compound, case, method, remark, "Hirshfeld atomic spin moment, Sc [Bohr magnetons]", total magnetisation [Bohr magnetons]
single Sc atom on suspended single-layer 1T-HfS2 with one V_S in the top face, at the first-order saddle point of the penetration path, r²SCAN+rVV10, the spin state depends on the k-mesh, 0.03, 1